gas-phase reaction LaCl2(OMe) → LaCl2 + OMe; ωB97M-V//PBE0-D3(BJ) (remark: not checked against measurements); bond dissociation enthalpy at 298 K: 492.2 kJ/mol; ΔG (298 K, 1 bar): 450 kJ/mol; ΔG (500 K, 1 bar): 418 kJ/mol; ΔG (700 K, 1 bar): 387 kJ/mol
gas-phase reaction Zr(NMe2)3(Me-amd) → Zr(NMe2)3 + Me-amd, Me-amd: N,N'-dimethylacetamidinato; CCSD(T)//PBE0-D3(BJ) (remark: not checked against measurements; the program warned about an electronic state); bond dissociation enthalpy at 298 K: 468.0 kJ/mol
the gas-phase reaction Te(vinyl)2 → Te(vinyl) + vinyl; CCSD(T)//PBE0-D3(BJ) (remark: not checked against measurements); bond dissociation enthalpy at 298 K: 258.6 kJ/mol
gas-phase reaction SnCl2(NCMe) → SnCl2 + MeCN, NCMe: acetonitrile; PBE0-D3(BJ) (remark: not checked against measurements); bond dissociation enthalpy at 298 K: 57.4 kJ/mol; entropy of reaction, ΔS_rxn (T = 298 K, P = 1 bar): 124 J/(mol K)
the gas-phase reaction AlH3(NH3) → AlH3 + NH3; r2SCAN-D4//PBE0-D3(BJ) (remark: this method missed its lab check); bond dissociation enthalpy at 298 K: 120.1 kJ/mol
gas-phase reaction ZnH(iBu) → ZnH + iBu; ωB97M-V//PBE0-D3(BJ) (remark: this method missed its lab check); bond dissociation enthalpy at 298 K: 291.8 kJ/mol; ΔG (298 K, 1 bar): 242 kJ/mol; ΔG (500 K, 1 bar): 208 kJ/mol; ΔG (700 K, 1 bar): 173 kJ/mol
gas-phase reaction HfCp(OMe)3 → HfCp(OMe)2 + OMe; r2SCAN-D4//PBE0-D3(BJ) (remark: not checked against measurements); bond dissociation enthalpy at 298 K: 442.7 kJ/mol
gas-phase reaction Ti(MeCp)(OH)3 → Ti(MeCp)(OH)2 + OH; ωB97M-V//PBE0-D3(BJ) (remark: not checked against measurements); bond dissociation enthalpy at 298 K: 379.3 kJ/mol; ΔG (298 K, 1 bar): 333 kJ/mol; ΔG (500 K, 1 bar): 301 kJ/mol; ΔG (700 K, 1 bar): 270 kJ/mol
gas-phase reaction BiMe2(NMe2) → BiMe2 + NMe2; ωB97M-V//PBE0-D3(BJ) (remark: not checked against measurements); bond dissociation enthalpy at 298 K: 177.2 kJ/mol; ΔG (298 K, 1 bar): 124 kJ/mol; ΔG (500 K, 1 bar): 87 kJ/mol; ΔG (700 K, 1 bar): 51 kJ/mol
gas-phase reaction Ti(NH2)(OMe)3 → Ti(OMe)3 + NH2; r2SCAN-D4//PBE0-D3(BJ) (remark: not checked against measurements); bond dissociation enthalpy at 298 K: 343.1 kJ/mol
gas-phase reaction PtCpMe3 → PtCpMe2 + Me; ωB97M(2)//PBE0-D3(BJ) (remark: not checked against measurements); bond dissociation enthalpy at 298 K: 230.4 kJ/mol
gas-phase reaction Pt(CO)2 → Pt(CO) + CO; r2SCAN-D4//PBE0-D3(BJ) (remark: not checked against measurements); bond dissociation enthalpy at 298 K: 224.0 kJ/mol